DFT results

We ran r2SCAN+rVV10//rev-vdW-DF2 on SiCH3* dissociating to CH3* + Si* on Al/Cu-terminated η2-CuAl(001) (b < c < a) (remark: not checked against measurements) and found that its reaction energy relative to isolated adsorbed species, without coadsorbate interactions is -0.13 eV.

We ran RPBE//rev-vdW-DF2 on dissociation of adsorbed CH2CH into C2H2* and H* on Al-terminated NiAl(100) (remark: not checked against measurements) and found that its reaction energy relative to isolated adsorbed species, without coadsorbate interactions is -0.27 eV.

When the reaction Ca-O + NH3 → Ca-NH2 + H-O of one molecule with one Ca-O bond in amorphous CaMgSi2O6 (lowest found in a search over such bonds) is calculated with PBE0-D3(BJ) on r2SCAN+rVV10 geometries (remark: the same calculation in r2SCAN+rVV10 missed its lab check on reaction energies; a learned potential made the glass; the search is unsure in glasses with a metal; the attacked bond doesn't fully break), the ΔE_rxn (vs. free molecule + empty glass, negative = favourable) is 0.37 eV.

When the reaction SnH3* + H* → SnH2* + H2(g) (elimination from an adsorbed fragment; the group's H leaves with the other site's H) at the two atoms of one dimer (Ge-SnH3 and Ge-H) on otherwise H-covered Ge(001)-2×1 (2.56 nm² cell) is calculated with rev-vdW-DF2//r2SCAN+rVV10 (remark: not checked against measurements; the path's product lies well above the lowest), the reaction energy ΔE_r to the isolated products is 1.17 eV, the ΔE_rxn (adsorbed products, before desorption) is 1.13 eV and the E_des of the gaseous product is 0.04 eV.

We ran r2SCAN+rVV10//rev-vdW-DF2 on the reaction HCOOH* → COOH* + H* on Ru(10-15) precovered with 1.2 dmbd per nm² (1.69 nm² cell, dmbd: 2,3-dimethylbutadiene) (remark: not checked against measurements; an adsorbed state may be short-lived) and found that its reaction energy relative to isolated adsorbed species, without coadsorbate interactions is -0.65 eV.

We ran RPBE//rev-vdW-DF2 on NiCl2* → NiCl* + Cl* on H-precovered, Si-terminated NiSi2(111) (7.8 H/nm²) (1.15 nm² cell) (remark: this method puts whole depositions too far uphill; the layer rearranges into a higher form than its reference, and a lower one may exist; it may split as it lands; an adsorbed state may be short-lived) and found that its reaction energy relative to isolated adsorbed species, without coadsorbate interactions is -0.30 eV.

We ran PBE0-D3(BJ) on r2SCAN+rVV10 geometries on the reaction Zn-O + HCl → Zn-Cl + H-O of one molecule with one Zn-O bond in ZnSnO3 with an amorphous structure (lowest found in a search over such bonds) (remark: the same calculation in r2SCAN+rVV10 missed its lab check on reaction energies; a learned potential made the glass; the search is unsure in glasses with a metal; includes a lasting rearrangement of the glass) and found that its ΔE_rxn (vs. free molecule + empty glass, negative = favourable) is -0.80 eV.

When the reaction OH* + N2H4 → NHNH2* + H2O (surface group's replacement) on hydroxylated wz-ZnO(0001) with 5.6 bridging OH per nm² (1.08 nm² cell) is calculated with r2SCAN+rVV10 (remark: not checked against measurements; the polar slab has an unscreened field), the energy of reaction from isolated reactants to isolated products, at the best site identified is -0.34 eV.

When the reaction CH3N(C)CH2C(CH3)O* → CH3N(C)CH2C(CH2)O* + H* on Ni(111) is calculated with optB88-vdW//rev-vdW-DF2 (remark: not checked against measurements), the reaction energy relative to isolated adsorbed species, without coadsorbate interactions is -0.26 eV.

We ran r2SCAN+rVV10//rev-vdW-DF2 on CoH(PF3)2* → CoH(PF3)* + PF3* on Co/Si-terminated CoSi2(110) (remark: this method puts whole depositions too far uphill) and found that its reaction energy relative to isolated adsorbed species, without coadsorbate interactions is -0.99 eV.

When the etch step *RuCl3 + *Cl → RuCl4(g) (the Ru is an adatom, and takes Cl from the terrace) on RuAl(110) surface carrying 4.0 Cl atoms per nm² on its terrace (1.00 nm² cell) is calculated with RPBE//r2SCAN+rVV10 (remark: not checked against measurements; a structure isn't fully relaxed; its electronic state is in doubt; r2SCAN+rVV10's magnetism here may be an artefact; the open-shell product is less sure), the overall reaction energy to the desorbed products is 3.29 eV and the desorption energy (E_des) of the gas-phase product is 3.73 eV.

We ran RPBE//rev-vdW-DF2 on the reaction CH2N* → CH2* + N* on Al-terminated D023-ZrAl3(110) (remark: not checked against measurements) and found that its reaction energy relative to isolated adsorbed species, without coadsorbate interactions is -0.64 eV.

We ran r2SCAN+rVV10//rev-vdW-DF2 on the surface reaction SiBr3CH3* → SiBr3* + CH3* on C54 TiSi2(131) (Si/Ti termination, a < b < c setting) (remark: not checked against measurements) and found that its reaction energy relative to isolated adsorbed species, without coadsorbate interactions is -1.11 eV.

We ran RPBE//rev-vdW-DF2 on dissociation of adsorbed MoOI2 into MoOI* and I* on Si-terminated Mo5Si3(110) (remark: this method puts whole depositions too far uphill) and found that its reaction energy relative to isolated adsorbed species, without coadsorbate interactions is -0.16 eV.

We ran RPBE//rev-vdW-DF2 on the N-loss step CH2N* → CH2* + N* on the ScSi(010) slab (Sc/Si-terminated, bulk cell edges c < a < b) (remark: not checked against measurements) and found that its reaction energy relative to isolated adsorbed species, without coadsorbate interactions is 0.39 eV.

When the reaction O-WCl4* + N2H4 → O-WCl3(NHNH2)* + HCl (co-reactant's ligand exchange; following O-H* + WCl5 → O-WCl4* + HCl; the grafted W is bonded to one O and one OH of the surface) on α-cristobalite SiO2(101) surface with a single-silanol density of 4.9 nm⁻² (1.63 nm² cell) is calculated with HSE06-D3(BJ)//r2SCAN+rVV10 with a ωB97M-V cluster correction (remark: not checked against measurements; other bonds change too), the reaction energy after desorption of the gaseous product, relative to the separated reactants is 0.00 eV, the E_rxn with the gaseous product still adsorbed, relative to the separated reactants is -0.66 eV and the E_des of the gaseous product is 0.66 eV.

When the reaction HfCpNCl* → HfNCl* + (Cp)* on Hf/N-terminated HfN(100) is calculated with RPBE//rev-vdW-DF2 (remark: this method puts whole depositions too far uphill), the reaction energy relative to isolated adsorbed species, without coadsorbate interactions is 0.69 eV.

When the reaction TiCl2* → TiCl* + Cl* (further dissociation; following TiCl4 → TiCl3* + Cl* and then TiCl3* → TiCl2* + Cl*; the grafted Ti is bonded to four W of the surface) on bare W(110) surface (1.13 nm² cell) is calculated with rev-vdW-DF2//r2SCAN+rVV10 (remark: not checked against measurements), the reaction energy ΔE is 0.67 eV and the reaction energy into the product at the optimal site identified is 0.52 eV.

When the reaction SiH3CH3* → SiH2CH3* + H* on Si-terminated IrSi(011) (axes b < a < c) precovered with 4.4 PF3 per nm² (1.57 nm² cell) is calculated with rev-vdW-DF2 (remark: not checked against measurements), the reaction energy relative to isolated adsorbed species, without coadsorbate interactions is -0.64 eV.

We ran HSE06-D3(BJ)//r2SCAN+rVV10 on the reaction O-H* + O-Mg(EtCp)* → (O)2Mg* + EtCpH (later ligand exchange; following O-H* + Mg(EtCp)2 → O-Mg(EtCp)* + EtCpH; the grafted Mg is bonded to one O and two OH of the surface) on hydroxylated MgO(111), with 13.1 bridging OH per nm² (0.91 nm² cell) (remark: not checked against measurements) and found that its reaction energy ΔE with the products at infinite separation is 2.96 eV.

We ran RPBE//r2SCAN+rVV10 on the etch step (*Si)Si(OH)3 + HF(g) → *SiH + SiF(OH)3(g) (HF breaking the last Si-Si back bond; once the site has reacted with 2 H2O) on Si(110), with one H on each top Si atom (1.25 nm² cell) (remark: not checked against measurements; may include the relief of strain in an etched pit) and found that its relative energy of the separated products (separated reactants = 0) is -3.81 eV, its energy of reaction from infinitely separated reactants to surface-bound products prior to desorption is -3.49 eV and its desorption energy of the gas-phase product is -0.31 eV.

We ran r2SCAN on r2SCAN+rVV10 geometries on the reaction Ta-N + HBr → Ta-Br + H-N of one molecule with one Ta-N bond in amorphous Ta3N5 (at one 1.9 Å bond picked for a low transition state, with the attacked Ta bonded to 6 N, and the leaving N to 2 Ta at an angle of 145° to the bond) (remark: the same calculation in r2SCAN+rVV10 missed its lab check on reaction energies; a learned potential made the glass; other bonds change too; the search is unsure in glasses with a metal; the molecule splits at another bond first; the attacked bond doesn't fully break) and found that its ΔE_rxn (vs. free molecule + empty glass, negative = favourable) is 0.42 eV.

When the reaction Ti(NMe2)3* → Ti(NMe2)2* + NMe2* (further dissociation; following Ti(NMe2)4 → Ti(NMe2)3* + NMe2*; the grafted Ti is bonded to four Mo of the surface) on bare Mo(110) (1.12 nm² cell) is calculated with rev-vdW-DF2//r2SCAN+rVV10 (remark: not checked against measurements), the reaction energy ΔE is 0.38 eV.

We ran r2SCAN+rVV10//rev-vdW-DF2 on the reaction SiHCl3* → SiHCl2* + Cl* on Si-terminated PtSi(011) (axes b < a < c) precovered with 3.8 CH2CHCH2 per nm² (1.58 nm² cell) (remark: not checked against measurements) and found that its reaction energy relative to isolated adsorbed species, without coadsorbate interactions is -0.81 eV.

We ran optB88-vdW//rev-vdW-DF2 on the reaction SiH3CH3* → CH3* + SiH3* on the Ni/Si termination of NiSi(111) precovered by Cl at 6.9 per nm² (1.16 nm² cell) (remark: not checked against measurements; the layer rearranges into a higher form than its reference, and a lower one may exist) and found that its reaction energy relative to isolated adsorbed species, without coadsorbate interactions is 0.03 eV.

We ran optB88-vdW//rev-vdW-DF2 on Si2H6* → SiH3SiH2* + H* on I-precovered, Si-terminated TaSi2(10-12) (6.5 I/nm²) (1.53 nm² cell) (remark: not checked against measurements; the surface itself rearranges; an adsorbed state may be short-lived; the search may have missed a lower arrangement of the layer) and found that its reaction energy relative to isolated adsorbed species, without coadsorbate interactions is 0.99 eV.

When the reaction Ta((CH3)3CN)(HN(CH3)2)N* → Ta((CH3)3CN)N* + HN(CH3)2* on N-terminated ε-TaN(10-11) is calculated with rev-vdW-DF2 (remark: this method puts whole depositions too far uphill), the reaction energy relative to isolated adsorbed species, without coadsorbate interactions is -0.10 eV.

We ran RPBE//rev-vdW-DF2 on the surface reaction POF3_ads → PF2O_ads + F_ads on single-crystal Rh(100) (remark: not checked against measurements) and found that its reaction energy relative to isolated adsorbed species, without coadsorbate interactions is -0.76 eV.

We ran rev-vdW-DF2 on the surface reaction CCCHCO_ads → CCHCC_ads + O_ads on single-crystal Ir(100) (remark: not checked against measurements) and found that its reaction energy relative to isolated adsorbed species, without coadsorbate interactions is 0.25 eV.

When the reaction SiH3* → SiH2* + H* (further dissociation; following SiH3(NiPr2) → SiH3* + NiPr2*; the grafted Si is bonded to one O of the surface) on bare monoclinic HfO2(-111) (1.31 nm² cell) is calculated with HSE06-D3(BJ)//r2SCAN+rVV10 (remark: not checked against measurements), the ΔE is 0.64 eV and the reaction energy (to the product, at the best site found) is -0.26 eV.

We ran rev-vdW-DF2//r2SCAN+rVV10 on the etch step (*NH)2(*O)Si(OH) + HF(g) + HF(g) → (*NH)2SiF(OH) + *OH + HF(g) (HF breaking the Si-O back bond, with a second HF as the proton's relay) on amorphous Si2N2O with 1.7 × 10¹⁴ NH2/cm², 3.4 × 10¹⁴ OH/cm² and 3.4 × 10¹⁴ NH/cm² (at the Si that starts bonded to O at 1.62, O at 1.66, N at 1.70 and N at 1.73 Å, whose 1.66 Å bond breaks, 1.18 nm² cell) (remark: not checked against measurements; its edge-sharing tetrahedra may be unusually reactive; one patch of a glass that a learned potential made; one site of one small amorphous model; the surface is metastable, as it has a lower form) and found that its relative energy of the separated products (separated reactants = 0) is -0.67 eV, its energy of reaction from infinitely separated reactants to surface-bound products prior to desorption is -1.01 eV and its desorption energy of the gas-phase product is 0.34 eV.

When the reaction O-H* + Ni(acac)2 → O-Ni(acac)* + Hacac (first ligand exchange) on hydroxylated α-Al2O3 substrate, (0001) face, bridging OH site density 15.3 nm⁻² (1.37 nm² cell) is calculated with ωB97M-V//r2SCAN+rVV10 (remark: not checked against measurements), the reaction energy after desorption of the gaseous product, relative to the separated reactants is -0.12 eV, the energy of reaction from isolated reactants to isolated products, at the best site identified is -0.32 eV, the E_rxn with the gaseous product still adsorbed, relative to the separated reactants is -1.35 eV and the E_des of the gaseous product is 1.23 eV.